First-principles data

With r2SCAN+rVV10 + harmonic transition-state theory on rescaled rev-vdW-DF2 geometries and vibrations, we obtain for inward diffusion of O at the Ru/Si-terminated CsCl-type RuSi(110) surface (the most weakly bound atom of an adsorbed layer of 5.5 O atoms/nm² (4 per cell), with the others left on the surface, from its most stable site on the surface to that 2.15 to 4.3 Å deep) (remark: not checked against measurements; the layer reconstructs the surface, and other reconstructions may be lower) a base-10 logarithm of the rate constant in s⁻¹ at 200 °C of -32.8, a base-10 logarithm of the rate constant in s⁻¹ at 300 °C of -24.8 and a base-10 logarithm of the rate constant in s⁻¹ at 400 °C of -19.2.
With RPBE + harmonic transition-state theory on rescaled rev-vdW-DF2 geometries and vibrations, we obtain for outward diffusion of O at the Si-terminated IrSi(011) surface (axes b < a < c, 1.3 O atoms/nm², from its most stable site up to 2.15 Å deep to that on the surface) (remark: not checked against measurements) a base-10 logarithm of the rate constant in s⁻¹ at 200 °C of 4.4, a base-10 logarithm of the rate constant in s⁻¹ at 300 °C of 5.9 and a base-10 logarithm of the rate constant in s⁻¹ at 400 °C of 7.0.
Calculations on the gas-phase reaction CH3NC(CH3)NCH2 → CH3NCCH2 + CH2NH with transition-state theory on r2SCAN-D4//PBE0-D3(BJ) with Lindemann falloff (remark: the same calculation in ωB97M-V missed its lab check on main-group rates) yield a log10(k_uni/s⁻¹) at 300 °C, 100 Pa N2 buffer gas of -11.5.
Calculations on the gas-phase reaction AlH2(iPr-amd) → AlH(CH3CH(CH3)NC(CH2)NCH(CH3)CH3) + H2 (iPr-amd: N,N'-diisopropylacetamidinate) with transition-state theory on CCSD(T)//PBE0-D3(BJ) with Lindemann falloff (remark: the same calculation in ωB97M-V missed its lab check on main-group rates) yield a log10(k_uni/s⁻¹) at 300 °C, 100 Pa N2 buffer gas of -8.2.
Calculations on the gas-phase reaction Al(CH3CH(CH2)CH3)2(acac) → AlH(CH3CH(CH2)CH3)(acac) + CH3C(CH2)CH3 (acac: acetylacetonate) with transition-state theory on r2SCAN-D4//PBE0-D3(BJ) with Lindemann falloff (remark: the same calculation in ωB97M-V missed its lab check on main-group rates) yield a log10(k_uni/s⁻¹) at 300 °C, 100 Pa N2 buffer gas of -3.5.
Calculations on the gas-phase reaction SiI(CH3)3 → Si(CH2)(CH3)2 + HI with transition-state theory on r2SCAN-D4//ωB97M-V with Lindemann falloff (remark: the same calculation in ωB97M-V missed its lab check on main-group rates; the saddle lies below the separated products) yield a log10(k_uni/s⁻¹) at 300 °C, 100 Pa N2 buffer gas of -11.0.
With transition-state theory on PBE0-D3(BJ)//ωB97M-V with Lindemann falloff, we obtain for the gas-phase reaction SiCl3OH → SiCl2O + HCl (remark: the same calculation in ωB97M-V missed its lab check on main-group rates; the saddle lies below the separated products) a log10(k_uni/s⁻¹) at 300 °C, 100 Pa N2 buffer gas of -10.0.
Calculations on the gas-phase reaction SiI3OCH3 → SiHI3 + HCHO with transition-state theory on r2SCAN-D4//PBE0-D3(BJ) with Lindemann falloff (remark: the same calculation in ωB97M-V missed its lab check on main-group rates) yield a log10(k_uni/s⁻¹) at 300 °C, 100 Pa N2 buffer gas of -15.3.
With rev-vdW-DF2 + harmonic transition-state theory, we obtain for O out-diffusion at Al-terminated Al3Ta(110) (θ_O = 10.0 nm⁻² (7 atoms/cell), least-bound atom, IS: lowest minimum at depth 2.15–5 Å, FS: lowest subsurface minimum at depth ≤ 2.15 Å, rest of the adlayer still adsorbed) (remark: not checked against measurements) a base-10 logarithm of the rate constant in s⁻¹ at 200 °C of 10.6, a base-10 logarithm of the rate constant in s⁻¹ at 300 °C of 11.0 and a base-10 logarithm of the rate constant in s⁻¹ at 400 °C of 11.2.
With RPBE + harmonic transition-state theory on rescaled rev-vdW-DF2 geometries and vibrations, we obtain for outward diffusion of H at the stepped Mo(321) surface (1.8 H atoms/nm², from its most stable site up to 2.15 Å deep to that on the surface, no tunneling) a base-10 logarithm of the rate constant in s⁻¹ at 200 °C of 12.4, a base-10 logarithm of the rate constant in s⁻¹ at 300 °C of 12.5 and a base-10 logarithm of the rate constant in s⁻¹ at 400 °C of 12.7.
With RPBE + harmonic transition-state theory on rescaled rev-vdW-DF2 geometries and vibrations, we obtain for migration of the F atom deeper into tetragonal MoSi2 at its Si-terminated (112) surface (1.2 × 10¹⁴ F atoms/cm², from the preferred adsorption site to the preferred site up to 2.15 Å below the surface) (remark: not checked against measurements; the saddle leads to a state with a displaced host atom) a base-10 logarithm of the rate constant in s⁻¹ at 200 °C of -42.5, a base-10 logarithm of the rate constant in s⁻¹ at 300 °C of -32.9 and a base-10 logarithm of the rate constant in s⁻¹ at 400 °C of -26.2.
Calculations on the reaction Al-N + H2O → Al-OH + H-N of one molecule with one Al-N bond in amorphous Al3O3N (at one 1.87 Å bond picked for a low transition state, with the attacked Al bonded to 2 O and 2 N, and the leaving N to 4 Al at angles of 82°, 110° and 156° to the bond) with transition-state theory on r2SCAN+rVV10 (remark: not checked against measurements; a learned potential made the glass; other bonds change too; may be several orders of magnitude too high; the search is unsure in glasses with a metal; no tunnelling or back reaction) yield a log₁₀ of the elementary-step rate constant in s⁻¹ once the molecule has reached the bond, at 25 °C of 7.0 and a log10 of the number of reactions per bond per second at 25 °C when equilibrated with the gas at 1 bar of 0.3.
Calculations on the reaction Si-H + H2 → Si-H + H2 of one molecule with one Si-H bond in a-SiN:H ([H] = 20 at.%, cell composition Si44N62H26) (at one 1.49 Å Si–H bond selected for a low transition-state energy, attacked Si coordinated by 1 H and 3 N, leaving H by 1 Si) with transition-state theory on r2SCAN+rVV10 (remark: not checked against measurements; the glass is a bond-switching model; other bonds change too; may be several orders of magnitude too high; no tunnelling or back reaction) yield a log₁₀ of the elementary-step rate constant in s⁻¹ once the molecule has reached the bond, at 25 °C of -23.4 and a log10 of the number of reactions per bond per second at 25 °C when equilibrated with the gas at 1 bar of -29.2.
With transition-state theory on r2SCAN+rVV10, we obtain for the reaction Ti-O + H2 → Ti-H + H-O of one molecule with one Ti-O bond in non-crystalline TiO2 (scission of one 1.82 Å bond chosen for its low-energy product, with 5 O around the attacked titanium and 2 Ti subtending 146° at the leaving oxygen) (remark: not checked against measurements; a learned potential made the glass; other bonds change too; the search is unsure in glasses with a metal; reducing the cations instead may be far more favourable; the attacked bond doesn't fully break; no tunnelling or back reaction) a log₁₀ of the elementary-step rate constant in s⁻¹ once the molecule has reached the bond, at 400 °C of 8.0, a log10 of the number of reactions per bond per second at 400 °C when equilibrated with the gas at 1 bar of -4.9, a log₁₀ of the elementary-step rate constant in s⁻¹ once the molecule has reached the bond, at 900 °C of 10.2 and a log10 of the number of reactions per bond per second at 900 °C when equilibrated with the gas at 1 bar of -0.1.
With rev-vdW-DF2 + harmonic transition-state theory, we obtain for outward diffusion of Cl at the Al-terminated θ-CuAl2(001) surface (1.4 Cl atoms/nm², from its most stable site 2.15 to 4.3 Å deep to that up to 2.15 Å deep) (remark: not checked against measurements; metastable, as a structure with a displaced host atom lies lower) a base-10 logarithm of the rate constant in s⁻¹ at 200 °C of 5.9, a base-10 logarithm of the rate constant in s⁻¹ at 300 °C of 7.1 and a base-10 logarithm of the rate constant in s⁻¹ at 400 °C of 7.9.
Calculations on the gas-phase reaction Nb(CH3)3Cl2 → Nb(CH2)(CH3)Cl2 + CH4 with transition-state theory on CCSD(T)//PBE0-D3(BJ) with Lindemann falloff (remark: the same calculation in ωB97M-V missed its lab check on main-group rates) yield a log10(k_uni/s⁻¹) at 300 °C, 100 Pa N2 buffer gas of 0.7.
With transition-state theory on r2SCAN+rVV10, we obtain for the reaction Si-H + NH3 → Si-NH2 + H2 of one molecule with one Si-H bond in hydrogenated amorphous silicon carbonitride (SiCN:H) with 21% H (modelled as Si46N32C26H28) (at one 1.49 Å bond picked as typical, with the attacked Si bonded to 1 H, 1 N and 2 C, and the leaving H to 1 Si) (remark: not checked against measurements; the glass is a bond-switching model; other bonds change too; this glass's gap and easiest reactions may be those of defects; may be several orders of magnitude too high; the highest of 2 saddles; a higher saddle may lie on the way; no tunnelling or back reaction) a log₁₀ of the elementary-step rate constant in s⁻¹ once the molecule has reached the bond, at 25 °C of -12.0 and a log10 of the number of reactions per bond per second at 25 °C when equilibrated with the gas at 1 bar of -25.0.
With transition-state theory on r2SCAN+rVV10, we obtain for the reaction Mg-O + H2O → Mg-OH + H-O of one molecule with one Mg-O bond in non-crystalline MgAl2O4 (attack at Mg in 5-fold O coordination, breaking a typical 2.2 Å bond to O, which has 2 Al and 2 Mg nearest neighbors and bond angles of 90°, 95° and 106° with that bond) (remark: not checked against measurements; a learned potential made the glass; other bonds change too; may be several orders of magnitude too high; the search is unsure in glasses with a metal; no tunnelling or back reaction) a log₁₀ of the elementary-step rate constant in s⁻¹ once the molecule has reached the bond, at 25 °C of 8.6 and a log10 of the number of reactions per bond per second at 25 °C when equilibrated with the gas at 1 bar of -15.8.
With rev-vdW-DF2 + harmonic transition-state theory, we obtain for N out-diffusion at Si-terminated NiSi2(111) (absorbed N (up to 2.58 Å deep) to adsorbed, each in its lowest-energy site, 2.0 atoms/nm²) (remark: not checked against measurements; a whole plane shifted sideways, so it may depend on the slab's size) a base-10 logarithm of the rate constant in s⁻¹ at 200 °C of 5.5, a base-10 logarithm of the rate constant in s⁻¹ at 300 °C of 6.8 and a base-10 logarithm of the rate constant in s⁻¹ at 400 °C of 7.7.
With BEEF-vdW + harmonic transition-state theory on rescaled rev-vdW-DF2 geometries and vibrations, we obtain for H migration toward the interior of IrAl at its Al/Ir-terminated (110) facet (the most weakly bound atom of an adsorbed layer of 9.8 H atoms/nm² (5 per cell), with the others left on the surface, from its most stable site on the surface to that up to 2.15 Å deep, no tunneling) (remark: not checked against measurements; the saddle leads to a state with another adatom moved) a base-10 logarithm of the rate constant in s⁻¹ at 200 °C of -1.7, a base-10 logarithm of the rate constant in s⁻¹ at 300 °C of 0.9 and a base-10 logarithm of the rate constant in s⁻¹ at 400 °C of 2.7.
Calculations on the gas-phase reaction SiF(CH3)3 → SiF(CH2)(CH3) + CH4 with transition-state theory on ωB97M(2)//PBE0-D3(BJ) with Lindemann falloff (remark: the same calculation in ωB97M-V missed its lab check on main-group rates) yield a log10(k_uni/s⁻¹) at 300 °C, 100 Pa N2 buffer gas of -20.4.
With transition-state theory on CCSD(T)//PBE0-D3(BJ) with Lindemann falloff, we obtain for the gas-phase reaction CH3CH2OH → C2H4 + H2O (remark: the same calculation in ωB97M-V missed its lab check on main-group rates) a log10(k_uni/s⁻¹) at 300 °C, 100 Pa N2 buffer gas of -11.8.
Calculations on the gas-phase reaction SiCl3OC(CH3)(CHC(CH3)(O)) → CH3CCC(CH3)O + SiCl3OH with transition-state theory on ωB97M-V//PBE0-D3(BJ) with Lindemann falloff (remark: this method missed its lab check on main-group rates) yield a log10(k_uni/s⁻¹) at 300 °C, 100 Pa N2 buffer gas of -13.5.
Calculations on the reaction Hf-O + H2O → Hf-OH + H-O of one molecule with one Hf-O bond in non-crystalline HfSiO4 (for one 2.24 Å bond chosen as representative, with 6 O around the Hf under attack and 1 Si plus 2 Hf around the leaving O, at 104° and 127° to the bond) with transition-state theory on r2SCAN+rVV10 (remark: not checked against measurements; a learned potential made the glass; other bonds change too; the search is unsure in glasses with a metal; includes the molecule's move from another atom, where it may react more easily; the attacked bond doesn't fully break; no tunnelling or back reaction) yield a log₁₀ of the elementary-step rate constant in s⁻¹ once the molecule has reached the bond, at 400 °C of 4.3 and a log₁₀ of the elementary-step rate constant in s⁻¹ once the molecule has reached the bond, at 900 °C of 7.6.